Li$_6$TaNb$_2$O$_6$ (space group P$\bar{3}$1m, no. 162); DFT-PBE (remark: doubtful: it includes the strain energy of another functional's geometry); energy of mixing from Li2TaO2 and Li2NbO2 in the P-3m1 structure: -1.308 meV/atom